Computed values

Σ5 (310)[001] symmetric tilt coincidence-site-lattice boundary in CsCl-type NiAl with Mo occupying the Ni site, solute replacing Ni at 1.2 Å from the GB plane, coverage of 1 atom per 0.78 nm² by r²SCAN (remark: not checked against measurements) -> energy of the segregated solute minus that of the solute on a substitutional site in bulk NiAl -0.41 eV